Relaxed structures from a DFT study of an O vacancy near the interface of HfO2/SiO2 on Si(001) (model 2)

They can include metastable forms and reference structures, such as a clean host or a free molecule. Learned potentials proposed many of the starting structures, and made any amorphous part.

A periodic cell (H8Hf66O259Si244), relaxed in HSE06:
577
Lattice="10.8885 10.8885 0 -10.8885 10.8885 0 -0.2638 -0.329 39.0348" pbc="T T T"
O -2.933 7.993 0.203
O 7.954 7.984 0.205
O 2.731 8.071 0.275
O 2.731 18.968 0.284
O -8.207 13.463 0.37
O 2.686 13.47 0.369
Si 1.643 6.896 0.606
Si -1.87 9.186 0.564
Si 9.026 9.17 0.565
Si 7.388 12.522 0.645
Si 1.649 17.788 0.616
Si -1.894 3.445 0.742
Si -4.046 6.887 0.672
Si 6.832 6.887 0.673
Si 3.839 9.187 0.745
Si -9.294 12.309 0.747
Si 1.597 12.316 0.74
Si -3.528 12.533 0.673
Si -7.045 9.192 0.754
Si -1.909 14.338 0.751
Si -7.138 14.609 0.81
Si 3.766 14.608 0.803
Si -0.115 8.032 1.745
Si -0.113 18.912 1.754
Si -2.854 5.247 1.91
Si -5.422 13.42 1.874
Si 5.483 13.408 1.854
Si -2.866 16.138 1.919
Si -0.102 2.528 1.97
Si 2.679 10.728 2.049
Si 8.099 10.756 2.045
Si -0.104 13.421 1.963
Si 2.616 5.316 2.076
Si -5.517 8.032 2.085
Si 5.365 8.034 2.085
Si -8.209 10.728 2.06
Si -2.795 10.763 2.055
Si 2.628 16.202 2.072
Si -1.422 6.641 3.201
Si -1.426 17.526 3.206
Si 1.213 3.942 3.349
Si 1.218 9.345 3.264
Si -6.787 12.093 3.321
Si 4.107 12.092 3.308
Si -4.192 14.816 3.331
Si 1.217 14.831 3.343
Si 6.703 14.809 3.318
Si 1.218 20.23 3.27
Si 4.022 6.631 3.407
Si -4.188 9.433 3.402
Si 6.7 9.434 3.397
Si -1.361 12.038 3.391
Si 9.526 12.033 3.39
Si 4.028 17.519 3.407
Si -2.771 8.001 4.63
Si -8.219 13.463 4.639
Si 2.674 13.461 4.63
Si -2.773 18.892 4.63
Si -0.126 5.314 4.679
Si 2.603 8.014 4.662
Si -0.043 10.678 4.732
Si -2.787 13.445 4.66
Si 8.103 13.443 4.657
Si -5.524 16.144 4.735
Si 5.371 16.138 4.727
Si -0.123 16.199 4.678
Si 2.605 18.899 4.664
Si -0.044 21.564 4.734
Si -5.535 10.753 4.768
Si 5.353 10.754 4.763
Si -1.458 3.928 6.035
Si -4.137 6.642 6.016
Si 1.265 6.648 6.031
Si -6.926 9.362 6.05
Si 3.963 9.364 6.047
Si -9.558 12.08 6.019
Si 1.334 12.081 6.014
Si -1.456 14.816 6.036
Si -4.139 17.534 6.018
Si 1.266 17.535 6.031
Si -1.437 9.337 6.055
Si -4.141 12.112 6.061
Si 6.747 12.112 6.059
Si -6.898 14.801 6.07
Si 3.994 14.799 6.063
Si -1.439 20.225 6.057
Si -0.058 2.555 7.358
Si -2.807 5.286 7.401
Si 2.626 5.294 7.399
Si -5.532 7.988 7.371
Si -0.077 7.987 7.415
Si 5.355 7.991 7.372
Si -8.251 10.727 7.422
Si -2.801 10.722 7.399
Si 2.639 10.728 7.421
Si 8.086 10.723 7.399
Si -0.055 13.442 7.356
Si -5.505 13.459 7.42
Si 5.384 13.459 7.419
Si -2.807 16.176 7.4
Si 2.628 16.18 7.396
Si -0.077 18.874 7.415
Si 1.275 3.919 8.742
Si -4.171 9.342 8.734
Si 6.717 9.344 8.736
Si -6.865 12.08 8.748
Si -1.424 12.094 8.73
Si 4.024 12.08 8.747
Si 9.462 12.095 8.731
Si 1.277 14.807 8.741
Si -1.445 6.631 8.76
Si 3.996 6.648 8.763
Si 1.273 9.358 8.771
Si -4.152 14.832 8.783
Si 6.735 14.831 8.783
Si -1.445 17.519 8.76
Si 3.996 17.534 8.762
Si 1.272 20.245 8.771
Si -2.745 2.592 10.117
Si -0.101 5.261 10.108
Si -2.811 7.989 10.111
Si 2.643 8.013 10.145
Si -5.52 10.702 10.089
Si -0.126 10.696 10.103
Si 5.368 10.704 10.09
Si -8.223 13.457 10.078
Si -2.743 13.48 10.116
Si 2.666 13.456 10.078
Si -0.099 16.149 10.107
Si -5.532 16.183 10.133
Si 5.356 16.182 10.134
Si -2.811 18.878 10.11
Si 2.643 18.9 10.144
Si -0.127 21.584 10.102
Si -9.62 12.08 11.357
Si -4.12 12.068 11.377
Si 1.269 12.081 11.358
Si 6.767 12.068 11.379
Si -4.157 6.644 11.493
Si 1.234 6.629 11.451
Si -1.488 9.345 11.502
Si -6.864 9.379 11.501
Si 4.024 9.38 11.502
Si -6.871 14.793 11.478
Si 4.018 14.793 11.479
Si -4.157 17.534 11.493
Si 1.234 17.517 11.451
Si -1.489 20.234 11.503
Si -1.411 3.946 11.556
Si -1.41 14.835 11.555
Si 0.026 2.519 12.806
Si 2.606 5.277 12.783
Si -8.301 10.779 12.753
Si -2.854 10.75 12.833
Si 2.588 10.779 12.754
Si 8.035 10.75 12.834
Si -5.438 13.389 12.752
Si 0.026 13.408 12.806
Si 5.45 13.39 12.755
Si 2.606 16.165 12.783
Si -2.837 5.301 12.918
Si -0.144 7.949 12.851
Si -5.467 8.037 12.866
Si 5.422 8.038 12.867
Si -2.836 16.19 12.917
Si -0.145 18.838 12.85
Si -1.395 1.187 14.109
Si 4.004 6.628 14.089
Si 1.263 9.365 14.082
Si -6.914 12.142 14.075
Si -1.394 12.075 14.107
Si 3.974 12.143 14.077
Si 4.005 17.516 14.089
Si 1.263 20.253 14.081
Si 1.382 3.848 14.221
Si -4.153 14.706 14.226
Si 1.382 14.737 14.222
Si 6.735 14.706 14.229
Si -1.539 6.695 14.347
Si -4.222 9.485 14.308
Si 6.666 9.485 14.31
Si -1.54 17.584 14.346
Si -5.925 15.784 15.303
Si 4.964 15.785 15.305
Si -0.342 4.934 15.367
Si -8.083 8.174 15.361
Si 2.806 8.174 15.362
Si -0.236 10.541 15.426
Si -7.492 14.002 15.412
Si 3.396 14.002 15.415
Si -0.343 15.823 15.367
Si -0.236 21.429 15.427
Si -2.503 2.667 15.538
Si -6.011 10.544 15.527
Si 4.877 10.544 15.529
Si -2.504 13.555 15.536
Si -2.604 8.467 15.684
Si 8.284 8.467 15.685
O -1.458 3.866 15.894
O -7.016 9.3 15.885
O 3.873 9.3 15.886
O -1.458 14.754 15.893
O -1.353 9.471 15.996
O -1.354 20.36 15.997
O 2.082 7.483 16.643
H -10.474 11.174 16.606
H 0.414 11.175 16.606
O 2.082 18.371 16.641
H 5.271 5.247 16.718
O 0.447 5.355 16.705
H 5.27 16.137 16.72
O 0.443 16.244 16.706
O -2.835 12.791 16.936
O 8.055 12.792 16.939
O -5.833 11.289 16.975
O 5.054 11.289 16.977
O -7.095 13.594 16.982
O 3.793 13.595 16.985
O -3.319 8.327 17.17
O 7.568 8.328 17.171
Si 1.185 6.488 17.523
Si 1.185 17.376 17.522
Si -6.241 12.569 17.896
Si 4.647 12.569 17.899
O 0.016 7.358 18.21
O 0.018 18.248 18.211
Si -3.28 12.348 18.432
Si 7.609 12.349 18.435
O 2.128 5.642 18.538
O -3.31 10.711 18.496
O 7.576 10.711 18.498
O 2.129 16.529 18.535
Si -3.313 9.101 18.602
Si 7.575 9.101 18.604
O -4.805 12.949 18.587
O 6.083 12.95 18.588
O -6.986 7.419 19.079
O 3.901 7.421 19.084
O -7.297 12.372 19.138
O 3.592 12.371 19.142
O -2.008 8.594 19.428
O -6.755 9.951 19.395
O 4.139 9.952 19.399
O -2.007 19.485 19.428
O -2.245 2.028 19.549
O -4.573 8.546 19.491
O 6.316 8.544 19.494
O -2.245 12.917 19.545
Si -0.551 7.897 19.608
Si -0.551 18.788 19.607
Si 3.066 6.185 19.718
Si 3.067 17.073 19.715
Si -6.144 8.543 19.873
Si 4.745 8.543 19.878
Si -7.265 11.213 20.233
Si 3.623 11.212 20.236
O 4.162 5.158 20.267
O 0.562 8.774 20.309
O 4.163 16.046 20.267
O 0.562 19.667 20.308
O -0.425 3.796 20.581
O -0.933 6.593 20.561
O -0.424 14.685 20.578
O -0.934 17.485 20.56
Si -1.247 2.393 20.81
O -4.122 5.797 20.774
Si -1.246 13.282 20.807
O -4.123 16.686 20.777
O 2.015 6.571 20.919
O 2.016 17.462 20.914
O -0.164 1.147 21
O -8.674 10.776 20.954
O 2.213 10.773 20.953
O -0.166 12.035 20.997
Si -5.483 15.997 21.297
Si 5.406 15.997 21.296
O -6.647 8.374 21.423
O 4.242 8.373 21.428
O -6.31 11.558 21.473
O 4.574 11.557 21.48
Hf -2.637 6.707 21.69
Hf 1.946 8.509 21.735
O -3.906 10.47 21.739
O 6.977 10.467 21.748
O -5.325 14.45 21.686
O 5.566 14.45 21.686
Hf -2.638 17.599 21.691
Hf 1.949 19.4 21.731
Hf 0.235 5.24 21.831
Hf 0.235 16.13 21.827
Si -9.882 11.435 21.928
Si 1.004 11.433 21.925
O -2.115 2.439 22.186
O -2.115 13.33 22.182
O -1.796 8.644 22.255
O -1.799 19.537 22.26
Si -5.21 11.101 22.519
Si 5.673 11.098 22.527
O 6.811 7.948 22.647
O -4.075 7.951 22.642
Si 7.68 9.349 22.697
Si -3.203 9.351 22.688
O -10.216 10.021 22.704
O 0.67 10.02 22.703
O -1.7 5.447 22.798
O 5.07 5.748 22.81
O -5.816 5.752 22.807
O -1.701 16.336 22.796
O -9.241 12.477 22.933
O 1.646 12.476 22.929
O 0.566 7.363 22.989
O 0.568 18.253 22.984
O -0.013 3.723 23.085
O 2.022 5.024 23.142
O -0.014 14.615 23.081
O 2.022 15.914 23.137
O -7.971 8.183 23.529
O 2.915 8.181 23.533
O -4.832 12.372 23.464
O 6.053 12.369 23.47
Hf -5.97 7.719 23.635
Hf 4.915 7.717 23.64
Hf -5.49 14.418 23.622
Hf 5.401 14.416 23.622
O -5.513 9.971 23.672
O 5.368 9.97 23.681
Hf -1.779 3.322 23.929
Hf -1.78 14.212 23.925
Hf -0.522 8.86 24.048
Hf -0.517 19.748 24.046
Hf 1.609 3.193 24.137
O -2.789 10.037 24.092
O 8.086 10.03 24.106
Hf 1.609 14.081 24.13
O -3.694 3.978 24.278
O -7.214 13.698 24.328
O 3.674 13.699 24.321
O -3.697 14.867 24.279
Hf 1.952 6.562 24.484
Hf 1.954 17.452 24.478
O -1.939 7.724 24.998
O -1.937 18.61 24.991
O -0.134 2.411 25.22
O 3.812 6.546 25.192
Hf -4.204 11.276 25.23
Hf 6.675 11.273 25.24
O -0.135 13.299 25.212
O 3.812 17.437 25.188
O -4.748 7.508 25.292
O 6.137 7.51 25.297
O -2.623 12.745 25.271
O 8.262 12.742 25.274
O 0.646 5.225 25.378
O 0.058 10.242 25.438
O 0.65 16.116 25.375
O 0.054 21.135 25.438
O 0.647 7.821 25.625
O 0.65 18.714 25.617
O -1.8 4.48 25.916
O -5.674 15.255 25.868
O 5.215 15.256 25.86
O -1.799 15.371 25.911
Hf -0.922 6.337 26.142
O -5.062 12.843 26.141
O 5.823 12.846 26.138
O 2.039 14.216 26.148
Hf -0.919 17.226 26.137
O 2.042 3.33 26.156
Hf -1.088 0.83 26.301
Hf -1.081 11.717 26.297
Hf -3.721 3.595 26.399
Hf 7.505 8.553 26.446
O -5.18 10.031 26.436
Hf -6.967 13.627 26.427
Hf 3.92 13.629 26.422
Hf -3.718 14.486 26.398
Hf -3.389 8.555 26.45
O 5.703 10.035 26.457
O -2.677 10.483 26.546
O 8.207 10.483 26.557
Hf -5.727 6.288 26.769
Hf 5.161 6.286 26.776
Hf 0.221 3.7 27.038
Hf 0.22 14.591 27.031
O -7.801 8.786 27.23
O 3.088 8.781 27.237
Hf -9.697 9.418 27.175
Hf 1.19 9.405 27.181
O -7.548 11.854 27.268
O 3.345 11.862 27.279
O -4.054 5.223 27.536
O -1.928 7.55 27.501
O -4.054 16.108 27.542
O -1.925 18.437 27.491
O -1.154 2.317 27.696
O -1.151 13.206 27.687
O -4.625 7.765 27.84
O 6.276 7.76 27.845
O 0.059 0.051 27.895
O -0.2 5.53 27.879
O 0.077 10.945 27.888
O -0.203 16.419 27.877
Hf -6.397 10.115 28.124
Hf 4.479 10.116 28.145
O 3.823 6.191 28.269
O -3.649 13.679 28.306
O 7.226 13.677 28.307
O -7.021 14.374 28.34
O 3.87 14.394 28.324
O 3.823 17.09 28.267
O 1.112 2.713 28.549
O 0.733 7.98 28.489
O 1.111 13.608 28.541
O 0.737 18.878 28.477
O -4.423 10.107 29.049
O 6.454 10.11 29.084
O -8.584 10.026 29.203
O 2.307 9.999 29.215
Hf -7.991 12.758 29.183
Hf 2.9 12.793 29.184
Hf -0.977 7.093 29.317
Hf 2.71 7.705 29.294
Hf -0.971 17.99 29.311
Hf 2.71 18.607 29.283
O -6.268 11.716 29.426
O 4.599 11.716 29.447
Hf -0.377 1.364 29.461
Hf -3.729 4.484 29.524
Hf -0.373 12.254 29.454
Hf -3.727 15.368 29.531
O -6.438 8.613 29.633
O 4.454 8.598 29.648
O -2.264 11.609 29.612
Hf -4.266 12.143 29.557
Hf 6.599 12.149 29.577
O 8.609 11.643 29.662
O -2.014 5.41 29.763
O -2.026 16.32 29.773
Hf -4.494 8.135 29.882
Hf 6.4 8.121 29.879
Hf 4.127 4.768 30.031
O -4.95 6.038 29.992
O 5.925 6.016 30.001
Hf 4.13 15.685 30.02
O -2.364 8.397 30.121
O -2.347 19.302 30.089
O -5.231 14.07 30.275
O 5.635 14.091 30.26
O 2.707 6.024 30.545
O -9.384 12.121 30.502
O 1.515 12.126 30.496
O 2.715 16.937 30.543
O 2.915 3.238 30.84
O -0.391 10.48 30.818
O 10.499 10.477 30.824
O 2.895 14.17 30.817
O -0.17 6.393 31.018
O -0.394 13.717 31.047
O -0.167 17.299 31.016
O -0.393 2.806 31.068
O 1.793 8.206 31.115
O 1.787 19.099 31.101
Hf -9.252 10.177 31.2
Hf 1.623 10.179 31.198
Hf -2.376 10.301 31.255
Hf 8.519 10.302 31.257
O -3.052 3.776 31.362
O -3.042 14.675 31.378
O -3.816 11.995 31.485
O 6.985 11.991 31.513
Hf -1.191 4.667 31.58
Hf -1.193 15.583 31.588
O -4.19 9.245 31.662
O 6.77 9.177 31.678
Hf 1.394 2.691 32.043
O -7.467 10.319 32.011
Hf 1.382 13.602 32.029
O 3.357 10.36 32.094
O 4.955 15.688 32.126
O -5.946 15.625 32.152
Hf 1.532 6.508 32.28
Hf -4.731 13.739 32.32
Hf 6.111 13.76 32.306
Hf 1.547 17.397 32.275
O 0.81 4.546 32.499
O 0.793 15.453 32.498
O 5.352 7.431 32.623
O -5.657 7.54 32.636
O -9.659 11.596 32.937
O 1.132 11.638 32.926
O -6.053 12.351 32.886
O 4.646 12.508 32.861
Si 6.168 8.741 33.133
Si -4.96 8.959 33.096
Si 4.735 6.007 33.173
Si -6.152 6.059 33.166
O -2.051 10.316 33.226
O 8.842 10.341 33.23
Si -6.549 10.851 33.219
O -1.869 5.288 33.306
Si 4.177 11.035 33.293
O -1.877 16.231 33.305
O 3.169 6.229 33.381
O 3.161 17.085 33.407
O 0.519 7.558 33.614
O 0.57 18.47 33.613
O 5.311 9.961 33.753
O 7.388 8.431 34.161
O -3.794 8.694 34.215
O -4.349 14.215 34.188
O 6.507 14.207 34.169
O 1.711 2.57 34.41
O -5.203 5.808 34.444
Si -9.057 11.751 34.438
Si 1.667 11.819 34.444
O 1.59 13.513 34.402
O 5.615 5.773 34.495
O -7.59 11.096 34.516
Si 8.536 9.53 34.597
Si -2.451 9.565 34.602
O 3.154 11.246 34.578
Si -1.621 5.037 34.867
Si -1.649 16.022 34.876
O -0.635 3.729 34.998
Si -0.05 7.589 35.105
O -0.692 14.702 35.051
Si 0.021 18.528 35.11
Si -4.495 4.551 35.179
O -1.152 8.783 35.204
Si -4.502 15.434 35.21
O -0.985 19.795 35.221
Si 0.869 3.513 35.532
O -0.875 17.255 35.542
O -0.861 6.267 35.552
O 0.741 11.291 35.647
Si 0.814 14.46 35.554
O -2.994 4.867 35.691
O -9.958 11.234 35.665
O -3.019 15.849 35.701
O 1.642 4.88 35.783
O 7.893 10.379 35.835
O -2.965 10.492 35.843
O 1.632 15.801 35.789
O 1.257 7.526 36.114
O 1.311 18.438 36.126
O -5.422 15.164 36.508
O 5.456 15.193 36.468
Si 1.9 6.168 36.753
Si 1.92 17.072 36.769
O 0.8 2.614 36.869
O 3.52 6.196 36.947
O 0.771 13.551 36.886
O -1.281 1.008 37.033
Si 0.32 1.069 36.992
Si 0.257 12.019 37.024
O 3.535 17.095 36.963
O -1.337 11.996 37.167
Si -2.525 10.906 37.333
Si 8.392 10.853 37.292
Si 4.683 16.096 37.549
Si 4.668 5.206 37.553
O 7.195 11.593 38.12
O 1.136 5.886 38.171
O 9.006 9.632 38.187
O -1.907 9.658 38.187
O -3.758 11.595 38.151
O 1.142 16.787 38.177
O -9.993 11.315 38.349
O 0.9 11.338 38.332
H -1.777 3.481 38.388
O -5.12 6.07 38.382
O 5.746 6.078 38.386
H -1.809 14.396 38.399
O 3.939 4.132 38.491
O 3.964 15.011 38.481
H -6.686 9.457 38.578
H 4.201 9.45 38.57
